supported Ni cluster of 3 atoms on α-SiO2(101) (cristobalite) with 4.9 single SiOH/nm², lowest form found, unreacted with the surface | PBEsol (remark: the same calculation in r2SCAN+rVV10 missed its lab check; may include a change of the surface itself; rests on an intact structure that is metastable against reacting with the surface; the flat form isn't level) | detachment energy of one atom to an isolated adatom: 1.56 eV